DFT results

Within EV93, BaSrAl2F10 in C2 is found to have an electron effective mass of 0.57 m_e.
In2Zn5S8 in #119 (uniaxial strain ∥ [110]: +0.8%) was studied in HSE, where its electron effective mass equals 0.20 m_e.